Relaxed structures from a DFT study of Ga on Al's site near the interface of Al2O3 on cation-terminated In0.5Ga0.5As(001)

They can include metastable forms and reference structures, such as a clean host or a free molecule. Learned potentials proposed many of the starting structures, and made any amorphous part.

A periodic cell (Al57As48Ga29H2In28O98, charge -1, net moment 1 μB), relaxed in r2SCAN:
262
Lattice="11.849 0 0 0 11.7451 0 0.4268 0.5867 31.418" pbc="T T T"
In 6.623 5.512 0.004
In 0.464 0.118 0.061
Ga 9.149 3.115 0.083
O 7.897 10.611 0.181
Ga 2.672 3.4 0.322
In 11.439 6.579 0.314
In 6.157 0.077 0.476
Ga 2.919 9.176 0.878
Ga 8.98 9.254 0.892
As 4.294 4.901 1.561
As 7.641 1.865 1.665
As 10.235 4.714 1.694
As 1.663 1.693 1.832
As 7.483 7.523 1.771
As 1.517 7.515 1.874
As 10.536 10.814 1.892
As 4.423 10.66 2.022
In 5.875 3.373 3.013
In 0.043 3.244 3.146
Ga 8.993 0.397 3.228
Ga 8.843 6.132 3.242
Ga 3.015 6.101 3.264
In 6.01 9.014 3.324
In 0.061 9.17 3.338
Ga 2.999 0.388 3.398
As 4.458 1.863 4.705
As 10.291 1.864 4.73
As 1.629 4.661 4.719
As 7.498 4.661 4.693
As 10.279 7.613 4.695
As 7.622 10.599 4.678
As 4.311 7.638 4.753
As 1.685 10.587 4.815
In 6.015 0.316 6.143
Ga 8.946 9.113 6.15
In 11.88 0.347 6.173
Ga 3.031 3.246 6.176
Ga 8.901 3.263 6.184
In 5.96 6.176 6.167
In 11.899 6.172 6.162
Ga 3.026 9.118 6.25
As 10.29 4.718 7.649
As 7.572 7.657 7.635
As 10.304 10.581 7.636
As 1.666 1.783 7.653
As 7.582 1.771 7.671
As 4.379 4.709 7.661
As 1.642 7.636 7.67
As 4.415 10.607 7.658
Ga 3.028 0.311 9.106
Ga 8.956 0.296 9.108
In 11.901 3.246 9.107
In 5.987 3.252 9.123
Ga 3.02 6.171 9.105
Ga 8.943 6.193 9.094
In 5.986 9.119 9.12
In 11.888 9.115 9.111
As 4.389 1.778 10.586
As 10.328 1.754 10.592
As 1.643 4.735 10.578
As 7.598 4.733 10.585
As 4.401 7.611 10.582
As 10.316 7.623 10.594
As 1.644 10.588 10.568
As 7.6 10.571 10.59
In 6.035 0.34 12.036
Ga 3.013 3.265 12.004
Ga 8.977 3.264 12.021
Ga 2.99 9.075 11.976
Ga 8.945 9.077 12.041
In 11.919 0.29 12.084
In 6.024 6.186 12.088
In 11.92 6.18 12.095
As 4.385 10.536 13.366
As 7.622 1.844 13.504
As 1.645 1.851 13.495
As 4.397 4.689 13.499
As 10.301 10.517 13.514
As 10.349 4.672 13.564
As 7.642 7.621 13.594
As 1.656 7.678 13.563
Ga 3.066 0.303 14.749
Ga 8.986 0.329 14.901
Ga 3.043 6.155 14.94
In 5.978 9.174 14.903
In 5.96 3.228 15.01
In 11.93 3.25 15.115
Ga 9.008 6.096 15.073
In 11.799 9.024 15.074
As 1.607 10.73 16.215
As 4.503 1.491 16.329
As 7.465 10.789 16.317
As 4.495 7.593 16.386
As 10.374 1.611 16.507
As 7.637 4.568 16.534
As 1.772 4.74 16.498
As 10.38 7.461 16.691
Ga 2.9 9.083 17.41
Ga 8.767 9.139 17.505
Ga 3.084 2.935 17.619
In 6.417 6.477 17.794
In 0.432 0.509 18.027
Ga 8.886 2.854 18.004
O 1.535 8.025 18.158
In 6.101 0.418 18.277
In 0.493 6.214 18.312
O 7.389 8.189 18.398
O 1.642 2.144 18.577
O 7.882 1.511 18.919
O 4.361 3.349 18.933
H 9.646 3.75 19.019
O 2.829 10.043 19.094
O 8.774 10.183 19.134
O 3.407 6.041 19.51
O 4.355 0.714 19.586
Al 1.378 9.003 19.598
O 5.748 10.261 19.682
O 0.769 4.645 19.765
Al 4.614 4.853 19.78
O 6.104 5.847 19.789
Al 7.245 9.32 19.771
O 11.524 9.347 19.844
O 11.703 11.772 19.962
Al 1.189 2.974 20.064
Al 10.227 10.66 20.134
Al 4.068 10.801 20.144
O 11.826 6.974 20.477
Al 4.412 2.258 20.563
Al 8.06 1.479 20.738
O 11.502 2.515 20.796
O 6.317 2.206 20.882
Al 3.144 6.828 20.998
O 2.3 8.33 20.953
O 9.623 0.502 21.112
O 2.642 2.942 21.08
O 7.239 8.223 21.201
Al 0.508 5.528 21.252
Al 11.044 8.356 21.346
O 4.8 4.031 21.363
Al 6.244 6.723 21.36
O 9.627 9.568 21.431
O 8.61 3.105 21.488
Al 11.468 0.866 21.643
O 3.239 10.618 21.803
Al 10.34 3.296 21.928
Al 6.75 3.691 21.897
O 7.386 11.911 21.888
O 2.174 5.671 21.992
O 4.598 6.94 21.986
O 4.351 1.199 22.15
O 11.009 4.915 22.23
O 6.973 5.44 22.348
O 1.304 0.924 22.372
Al 3.119 4.085 22.431
O 9.938 7.399 22.467
Al 8.534 8.559 22.505
O 0.378 9.058 22.531
Al 2.196 9.253 22.48
Al 6.031 1.079 22.584
Al 9.024 11.474 22.792
Al 2.926 12.109 22.807
O 10.907 11.441 23.038
O 11.07 2.297 23.21
O 6.557 2.687 23.339
Al 10.331 6.039 23.491
O 1.653 3.746 23.596
O 2.928 8.099 23.637
O 4.211 4.749 23.69
O 8.586 9.961 23.684
Al 1.108 2.053 23.783
Al 3.853 6.557 23.808
O 7.652 7.677 23.832
Al 11.845 10.222 23.838
O 8.874 1.177 23.898
Al 7.326 5.976 24.037
O 1.834 10.329 24.078
O 9.002 5.156 24.206
O 2.855 1.294 24.339
O 6.217 12.184 24.347
O 11.81 6.357 24.433
Al 7.371 1.763 24.576
Al 1.236 5.102 24.726
O 5.329 6.793 24.739
Al 10.369 1.635 24.85
Al 8.22 8.919 25.112
Al 2.451 8.976 25.106
O 12.147 1.402 25.201
Al 5.093 4.65 25.24
O 6.857 4.764 25.23
O 11.058 9.534 25.249
O 2.684 5.933 25.25
O 6.394 9.52 25.391
O 9.525 7.526 25.544
O 10.302 3.319 25.73
Al 8.603 4.105 25.667
Al 11.457 7.758 25.716
Al 6.11 11.204 25.828
Al 3.74 1.458 25.873
O 4.681 3.016 25.947
Al 5.439 8.136 25.913
O 7.881 2.492 26.043
O 1.295 8.301 26.217
O 3.776 8.746 26.222
O 9.787 12.191 26.184
O 1.087 4.284 26.294
O 4.606 11.784 26.508
O 8.629 9.654 26.718
Al 10.313 10.483 26.735
Al 0.782 1.013 26.822
O 4.59 5.344 26.91
Al 2.67 5.091 27.024
Al 9.439 6.606 27.049
O 2.433 1.474 27.101
Al 11.466 3.639 27.066
O 11.203 6.545 27.055
O 6.626 7.438 27.076
O 12.121 11.147 27.076
O 8.818 4.978 27.213
O 6.978 12.023 27.179
Al 8.519 1.205 27.298
Al 2.645 8.08 27.613
Al 4.914 3.642 27.726
O 11.59 2.039 27.828
O 1.961 6.433 27.986
Al 5.668 6.299 28.144
Al 7.665 8.765 28.056
O 3.155 3.791 28.194
O 10.861 9.406 28.235
Al 5.44 12.082 28.338
O 4.941 2.065 28.442
O 6.361 4.557 28.431
O 4.212 7.543 28.405
O 8.906 2.555 28.488
Al 12.153 6.175 28.468
O 8.919 7.405 28.459
O 6.102 9.675 28.464
Al 12.236 10.395 28.643
Al 3.112 1.937 28.744
Al 8.116 4.129 28.665
O 11.797 4.458 28.668
O 1.99 9.504 28.698
O 9.342 11.936 28.674
O 3.739 11.871 29.116
Al 10.566 1.406 29.18
Al 10.037 8.413 29.488
Al 5.231 8.527 29.462
O 8.453 9.381 29.566
O 6.228 7.074 29.739
O 11.473 7.146 29.705
O 11.768 11.763 29.719
Al 3.056 10.455 29.771
Ga 8.092 11.12 29.757
O 6.509 12.07 29.833
O 1.756 2.114 29.897
Al 0.675 3.513 30.022
O 8.537 4.662 30.298
O 10.939 2.633 30.557
O 4.2 9.358 30.601
H 4.119 3.319 30.751
O 1.482 4.66 31.066
O 10.475 8.785 31.213
O 2.161 10.788 31.245

A periodic cell (Al57As48Ga29H2In28O98), relaxed in r2SCAN:
262
Lattice="11.849 0 0 0 11.7451 0 0.4268 0.5867 31.418" pbc="T T T"
In 6.542 5.619 0.023
In 0.475 0.116 0.068
Ga 9.106 3.129 0.102
Ga 2.67 3.319 0.246
O 7.861 10.584 0.193
In 11.465 6.582 0.283
In 6.137 0.072 0.485
Ga 8.99 9.253 0.849
Ga 2.926 9.176 0.864
As 4.398 4.742 1.523
As 7.668 1.816 1.673
As 10.272 4.703 1.669
As 1.698 1.671 1.83
As 1.571 7.47 1.838
As 7.552 7.453 1.754
As 10.56 10.772 1.882
As 4.435 10.629 2.027
In 0.067 3.217 3.131
In 5.941 3.274 3.088
Ga 9.043 0.363 3.228
Ga 3.128 6.086 3.199
Ga 8.904 6.068 3.254
In 6.024 8.961 3.288
In 0.1 9.117 3.32
Ga 3.02 0.351 3.406
As 1.711 4.638 4.64
As 7.658 10.541 4.63
As 4.48 1.801 4.726
As 10.33 1.837 4.722
As 7.541 4.629 4.706
As 4.359 7.594 4.741
As 10.318 7.572 4.681
As 1.702 10.549 4.802
In 6.059 0.247 6.138
In 0.118 6.129 6.124
Ga 8.981 9.076 6.137
In 11.909 0.313 6.176
Ga 3.06 3.223 6.166
Ga 8.944 3.227 6.192
In 5.999 6.14 6.182
Ga 3.05 9.084 6.234
As 1.692 1.761 7.636
As 10.345 4.689 7.623
As 7.606 7.634 7.625
As 10.326 10.548 7.621
As 4.442 10.561 7.645
As 7.612 1.729 7.652
As 4.404 4.677 7.652
As 1.673 7.603 7.651
Ga 3.057 0.284 9.091
Ga 8.98 0.262 9.107
In 6.013 3.211 9.112
In 11.93 3.215 9.111
Ga 3.047 6.142 9.102
Ga 8.988 6.166 9.076
In 6.013 9.084 9.124
In 11.913 9.082 9.1
As 1.666 10.565 10.546
As 4.411 1.748 10.574
As 10.348 1.725 10.582
As 1.666 4.712 10.571
As 7.627 4.707 10.553
As 4.422 7.581 10.576
As 10.342 7.596 10.584
As 7.62 10.546 10.583
In 6.053 0.314 12.037
Ga 3.034 3.24 11.998
Ga 8.995 3.242 12.011
Ga 3.009 9.054 11.969
Ga 8.966 9.051 12.035
In 11.941 0.262 12.078
In 6.051 6.153 12.077
In 11.942 6.155 12.096
As 4.398 10.516 13.359
As 1.66 1.833 13.485
As 7.635 1.829 13.494
As 4.416 4.667 13.489
As 10.318 10.495 13.502
As 10.361 4.651 13.553
As 7.655 7.6 13.581
As 1.671 7.663 13.554
Ga 3.078 0.286 14.745
Ga 8.997 0.308 14.89
Ga 3.059 6.138 14.932
In 5.99 9.152 14.9
In 5.973 3.209 15.012
In 11.938 3.229 15.111
Ga 9.02 6.079 15.067
In 11.811 9.008 15.073
As 1.615 10.72 16.208
As 4.503 1.482 16.33
As 7.467 10.781 16.305
As 4.502 7.578 16.384
As 10.376 1.593 16.498
As 7.648 4.557 16.529
As 1.776 4.729 16.487
As 10.382 7.451 16.685
Ga 2.905 9.073 17.409
Ga 8.766 9.133 17.499
Ga 3.081 2.928 17.62
In 6.426 6.464 17.793
In 0.437 0.499 18.022
Ga 8.888 2.837 18.001
O 1.531 8.023 18.151
In 6.095 0.41 18.278
In 0.5 6.207 18.303
O 7.388 8.183 18.392
O 1.633 2.143 18.576
O 7.867 1.51 18.92
O 4.353 3.351 18.933
H 9.656 3.726 19.014
O 2.825 10.041 19.088
O 8.765 10.185 19.123
O 3.392 6.044 19.505
O 4.347 0.719 19.591
Al 1.367 9.005 19.589
O 5.742 10.268 19.671
O 0.754 4.646 19.76
Al 4.601 4.858 19.777
O 6.092 5.85 19.788
Al 7.238 9.319 19.761
O 11.514 9.354 19.835
O 11.688 11.779 19.956
Al 1.177 2.976 20.063
Al 10.214 10.664 20.126
Al 4.058 10.805 20.141
O 11.815 6.981 20.472
Al 4.401 2.264 20.565
Al 8.043 1.49 20.74
O 11.493 2.521 20.806
O 6.303 2.217 20.889
O 2.288 8.338 20.948
Al 3.128 6.834 20.991
O 9.607 0.511 21.11
O 2.629 2.949 21.079
Al 0.493 5.534 21.246
O 7.225 8.231 21.198
Al 11.031 8.362 21.339
O 4.785 4.042 21.364
Al 6.231 6.732 21.356
O 9.616 9.572 21.422
O 8.596 3.116 21.491
Al 11.456 0.867 21.631
O 3.223 10.632 21.798
Al 10.326 3.303 21.93
Al 6.738 3.706 21.899
O 7.373 11.932 21.905
O 2.158 5.679 21.988
O 4.583 6.949 21.981
O 4.336 1.214 22.161
O 10.992 4.925 22.227
O 1.284 0.937 22.377
Al 3.104 4.095 22.427
O 6.961 5.455 22.354
O 9.921 7.409 22.467
Al 8.521 8.573 22.5
O 0.364 9.068 22.525
Al 2.182 9.264 22.47
Al 6.016 1.099 22.596
Al 9.011 11.499 22.796
Al 2.907 12.121 22.809
O 10.893 11.459 23.033
O 11.049 2.327 23.231
O 6.545 2.71 23.348
Al 10.312 6.045 23.483
O 1.639 3.759 23.597
O 2.913 8.114 23.632
O 4.194 4.764 23.688
O 8.578 9.979 23.679
Al 1.08 2.07 23.783
Al 3.838 6.573 23.795
O 7.635 7.699 23.836
Al 11.831 10.237 23.824
O 8.861 1.191 23.919
Al 7.309 5.998 24.04
O 1.818 10.343 24.072
O 8.985 5.184 24.233
O 2.832 1.3 24.347
O 6.202 0.467 24.367
O 11.788 6.375 24.431
Al 7.359 1.789 24.586
Al 1.215 5.118 24.717
O 5.311 6.815 24.733
Al 10.346 1.671 24.87
Al 8.207 8.946 25.106
Al 2.433 8.991 25.098
O 12.124 1.445 25.218
Al 5.071 4.665 25.235
O 6.833 4.792 25.244
O 2.662 5.95 25.245
O 11.045 9.56 25.244
O 6.383 9.55 25.4
O 9.503 7.562 25.556
Al 8.569 4.137 25.698
Al 11.434 7.778 25.706
O 10.268 3.35 25.764
Al 6.104 11.234 25.847
Al 3.719 1.475 25.874
Al 5.426 8.162 25.896
O 4.653 3.039 25.956
O 7.855 2.519 26.058
O 9.768 0.49 26.223
O 1.276 8.321 26.214
O 3.759 8.764 26.218
O 1.063 4.309 26.296
O 4.597 11.814 26.531
O 8.617 9.69 26.716
Al 10.303 10.512 26.717
Al 0.763 1.044 26.829
O 4.561 5.369 26.902
Al 2.647 5.114 27.008
Al 9.415 6.629 27.049
O 11.179 6.559 27.044
O 2.415 1.497 27.11
Al 11.449 3.663 27.074
O 6.598 7.469 27.086
O 12.108 11.176 27.075
O 6.965 12.054 27.209
Al 8.492 1.266 27.336
O 8.763 5.017 27.252
Al 2.628 8.103 27.601
Al 4.877 3.673 27.727
O 11.571 2.066 27.854
O 1.951 6.456 27.98
Al 7.663 8.799 28.047
Al 5.624 6.33 28.132
O 3.122 3.819 28.198
O 10.85 9.433 28.224
Al 5.42 12.126 28.343
Al 12.143 6.196 28.444
O 4.195 7.571 28.411
O 4.92 2.102 28.455
O 8.819 2.631 28.545
O 6.297 4.608 28.466
O 8.904 7.428 28.466
O 6.11 9.705 28.473
Al 12.228 10.413 28.632
Al 3.091 1.964 28.747
Al 8.039 4.197 28.718
O 11.775 4.487 28.676
O 1.98 9.526 28.694
O 9.313 12.005 28.723
O 3.719 11.906 29.131
Al 10.58 1.411 29.213
Al 5.221 8.564 29.446
Al 10.037 8.435 29.471
O 8.458 9.409 29.564
O 11.466 7.158 29.688
O 11.768 11.775 29.728
O 6.203 7.101 29.752
Al 3.044 10.478 29.765
Ga 8.06 11.14 29.756
O 1.735 2.138 29.913
O 6.479 12.092 29.851
Al 0.65 3.538 30.021
O 8.342 4.732 30.432
O 10.903 2.675 30.562
O 4.2 9.387 30.591
H 4.133 3.267 30.685
O 1.495 4.659 31.069
O 10.496 8.793 31.193
O 2.156 10.784 31.251

A periodic cell (Al57As48Ga29H2In28O98), relaxed in r2SCAN:
262
Lattice="11.849 0 0 0 11.7451 0 0.4268 0.5867 31.418" pbc="T T T"
In 6.459 5.642 0.011
Ga 9.023 3.075 0.168
Ga 2.672 3.275 0.309
In 0.09 5.994 0.351
In 6.084 11.718 0.491
Ga 2.91 9.014 0.733
Ga 8.926 9.241 0.765
As 4.376 4.71 1.557
As 7.618 1.704 1.689
As 10.207 4.617 1.722
As 7.531 7.423 1.746
As 10.534 10.767 1.744
As 1.665 1.6 1.819
As 1.579 7.428 1.921
As 4.357 10.513 1.986
In 5.913 3.195 3.09
Ga 9.039 0.261 3.211
In 11.847 3.105 3.165
In 11.827 9.095 3.245
Ga 3.119 6.042 3.255
Ga 8.867 6.059 3.263
In 5.976 8.901 3.27
Ga 3.01 0.264 3.385
As 1.677 4.553 4.634
As 7.625 10.469 4.62
As 4.445 1.729 4.722
As 10.287 1.728 4.749
As 7.521 4.569 4.691
As 10.292 7.53 4.686
As 4.357 7.537 4.777
As 1.644 10.47 4.753
In 6.037 0.187 6.129
In 0.096 6.067 6.111
Ga 8.944 9.021 6.141
In 11.898 0.227 6.183
Ga 3.029 3.152 6.166
Ga 8.915 3.167 6.189
In 5.992 6.069 6.195
Ga 3.005 9.033 6.215
As 1.663 1.698 7.641
As 4.375 4.615 7.649
As 10.317 4.637 7.615
As 1.641 7.549 7.642
As 7.582 7.578 7.636
As 4.403 10.51 7.63
As 10.294 10.488 7.63
As 7.58 1.675 7.651
Ga 3.035 0.232 9.093
Ga 8.954 0.215 9.106
In 5.986 3.159 9.114
In 11.902 3.166 9.104
Ga 3.021 6.095 9.094
Ga 8.968 6.115 9.08
In 5.977 9.038 9.115
In 11.886 9.025 9.102
As 1.64 10.515 10.546
As 4.385 1.7 10.579
As 10.321 1.682 10.581
As 1.638 4.668 10.565
As 7.601 4.66 10.553
As 4.392 7.537 10.574
As 10.318 7.546 10.591
As 7.587 10.501 10.578
In 6.033 0.274 12.04
Ga 3.011 3.202 11.994
Ga 8.972 3.202 12.013
Ga 2.985 9.014 11.972
Ga 8.939 9.012 12.03
In 6.028 6.115 12.072
In 11.923 6.113 12.1
In 11.92 11.968 12.073
As 4.374 10.482 13.365
As 1.635 1.8 13.481
As 7.613 1.793 13.5
As 4.393 4.631 13.486
As 10.29 10.462 13.498
As 10.338 4.615 13.559
As 1.649 7.626 13.56
As 7.63 7.565 13.579
Ga 3.056 12.007 14.746
Ga 8.981 0.278 14.895
Ga 3.043 6.104 14.934
In 5.974 9.124 14.901
In 5.952 3.181 15.012
In 11.922 3.198 15.114
Ga 8.992 6.048 15.065
In 11.788 8.982 15.068
As 1.584 10.703 16.202
As 4.48 1.462 16.337
As 7.446 10.759 16.31
As 4.488 7.549 16.384
As 10.356 1.57 16.508
As 7.618 4.538 16.536
As 1.762 4.699 16.492
As 10.349 7.432 16.68
Ga 2.889 9.055 17.385
Ga 8.743 9.118 17.512
Ga 3.077 2.914 17.644
In 6.408 6.45 17.813
In 0.429 0.495 18.03
Ga 8.866 2.827 18.001
O 1.509 8.002 18.122
In 6.08 0.406 18.279
In 0.46 6.194 18.277
O 7.369 8.169 18.414
O 1.635 2.125 18.608
O 7.838 1.513 18.932
O 4.347 3.345 18.958
H 9.641 3.715 19.012
O 2.803 10.036 19.058
O 8.741 10.179 19.136
O 3.44 6.061 19.516
O 4.336 0.723 19.597
Al 1.341 8.992 19.55
O 0.768 4.649 19.748
O 5.721 10.261 19.673
Al 4.617 4.849 19.797
O 6.12 5.83 19.819
Al 7.217 9.315 19.774
O 11.491 9.354 19.811
O 11.665 11.78 19.962
Al 1.18 2.979 20.084
Al 10.192 10.668 20.129
Al 4.032 10.806 20.118
O 11.786 6.979 20.452
Al 4.389 2.255 20.596
Al 8.019 1.498 20.753
O 11.475 2.537 20.803
O 6.286 2.216 20.919
O 2.268 8.329 20.905
Al 3.151 6.85 20.997
O 9.582 0.523 21.11
O 2.629 2.973 21.111
Al 0.506 5.546 21.224
O 7.23 8.237 21.221
Al 11.014 8.359 21.319
O 4.793 4.05 21.394
Al 6.243 6.732 21.378
O 9.614 9.574 21.433
O 8.579 3.127 21.506
Al 11.433 0.883 21.618
O 3.184 10.646 21.752
Al 10.314 3.324 21.929
Al 6.722 3.707 21.927
O 7.361 11.94 21.929
O 2.161 5.698 21.97
O 4.602 7 22.001
O 4.319 1.188 22.184
O 11.009 4.939 22.215
O 1.253 0.971 22.363
O 6.978 5.463 22.389
Al 2.156 9.281 22.399
Al 3.115 4.141 22.453
O 9.924 7.416 22.49
Al 8.525 8.587 22.519
O 0.345 9.081 22.494
Al 5.998 1.091 22.63
Al 8.986 11.527 22.817
Al 2.858 12.112 22.823
O 10.863 11.488 23.027
O 11.032 2.368 23.242
O 6.528 2.71 23.38
Al 10.358 6.044 23.48
O 1.646 3.807 23.63
O 2.864 8.142 23.579
O 4.22 4.861 23.684
O 8.553 9.995 23.701
Al 1.069 2.111 23.776
Al 3.873 6.667 23.826
Al 11.812 10.263 23.777
O 8.854 1.214 23.949
O 7.653 7.711 23.873
O 1.801 10.432 23.973
Al 7.416 5.996 24.051
O 2.789 1.371 24.324
O 9.046 5.179 24.256
O 6.218 12.188 24.392
O 11.804 6.393 24.456
Al 7.344 1.791 24.619
Al 1.246 5.159 24.753
Al 10.343 1.706 24.883
O 5.264 6.888 24.88
Al 2.396 9.089 25.001
Al 8.175 8.965 25.128
O 12.112 1.486 25.22
Al 5.102 4.786 25.237
O 11.073 9.584 25.22
O 6.882 4.84 25.272
O 2.7 5.989 25.271
O 9.543 7.541 25.642
O 6.4 9.545 25.621
Al 8.592 4.144 25.746
Al 11.466 7.809 25.705
O 10.28 3.375 25.795
Al 3.661 1.612 25.853
O 4.628 3.147 25.916
Al 6.01 11.26 25.902
O 7.848 2.518 26.101
Al 5.346 8.186 26.146
O 1.301 8.358 26.14
O 3.724 9.002 26.068
O 9.787 0.501 26.247
O 1.073 4.412 26.357
O 4.52 11.963 26.479
O 8.757 9.698 26.717
Al 10.408 10.548 26.71
Al 0.747 1.108 26.839
O 4.652 5.403 26.937
Al 2.751 5.197 26.997
O 2.359 1.677 27.087
Al 11.47 3.693 27.105
Al 9.54 6.597 27.128
O 11.298 6.66 27.136
O 6.896 7.421 27.083
O 12.158 11.214 27.06
Al 8.454 1.191 27.339
O 8.865 5 27.339
O 6.932 11.97 27.273
Al 2.728 8.265 27.469
Al 4.91 3.696 27.707
O 11.533 2.096 27.879
O 4.585 7.791 27.93
Al 7.962 8.629 27.883
O 2.163 6.587 27.976
Al 5.793 6.313 28.102
O 3.156 3.934 28.219
O 10.981 9.455 28.263
O 4.861 2.135 28.404
O 6.388 4.559 28.421
Al 0.522 6.211 28.43
Al 5.152 12.108 28.389
O 4.853 10.303 28.545
O 8.855 2.529 28.576
O 9.157 7.519 28.585
O 2.08 9.562 28.591
Al 0.519 10.48 28.636
O 11.802 4.555 28.699
O 9.253 11.876 28.746
Al 3.02 2.119 28.758
Al 8.084 4.11 28.763
Al 10.488 1.407 29.217
O 7.184 9.413 29.196
Al 5.427 8.781 29.325
O 3.415 12.176 29.275
Al 10.519 8.265 29.474
Al 3.337 10.454 29.575
Ga 7.79 11.127 29.583
O 6.082 7.042 29.725
O 11.781 11.828 29.689
O 11.85 7.124 29.805
O 1.671 2.304 29.944
O 6.329 12.21 29.857
Al 0.519 3.586 30.083
O 8.316 4.686 30.458
O 10.812 2.712 30.566
H 4.073 3.313 30.646
O 4.242 9.127 30.612
O 10.283 8.821 31.04
O 1.453 4.724 31.115
O 2.226 10.633 31.074
In 1.129 0.635 31.328
O 8.11 10.964 31.41
